We ran rVV10 on RuB2 in Pmmn and found that its density of states within about 0.4 eV of the Fermi level is 0.275 states/eV per atom.

We ran DFT-r2SCAN on tetragonal perovskite BTO (remark: doubtful) and found that its mean electron mass is 0.67 electron masses. In experiments on BaTiO3 (P4mm), the electron mass is 6.5 m_e.